DFT results

[r²SCAN] Ca2Al7 (space group R-3m, no. 166), (01-18) facet: work function = 3.54 eV
[r²SCAN+rVV10] Y3AlN (space group Pm-3m), (210) surface: work function = 3.26 eV
[RPBE] CoNi3Ge8 (space group Pm-3m), (111) surface, no spin: work function = 4.31 eV
[r²SCAN+rVV10] TiNbRu2 (space group Fm-3m, no. 225), (111) facet: work function = 3.80 eV
[r²SCAN] Pd2AgAl (space group Fm-3m, no. 225), (111) facet: work function = 4.18 eV
[r²SCAN+rVV10] CaZrNi2As2 (space group P-3m1, no. 164), (0001) facet, without spin polarization: work function = 2.30 eV
[r²SCAN] La (space group Im-3m), (100) surface: work function = 2.58 eV [experiment: La (A3 (hexagonal), P63/mmc): work function 3.3 eV (thermionic emission)]
[r²SCAN] WCoSi (space group Pnma, no. 62), (112) facet: work function = 4.73 eV
[r²SCAN] Fe6Co (space group R-3m, no. 166), (21-37) facet: work function = 4.14 eV
[r²SCAN] Pt6Si5 (space group P2_1/m, no. 11), (100) facet: work function = 4.60 eV
[r²SCAN+rVV10] Sc3SnB (space group Pm-3m, no. 221), (110) facet: work function = 2.57 eV
[r²SCAN+rVV10] LaScPt (space group P4/nmm, no. 129), (100) facet: work function = 2.87 eV